Simulation summary

1. SrCaCd in P4/nmm: HSEsol lowest optical phonon frequency at Γ (imaginary shown as negative) 56.72 cm^-1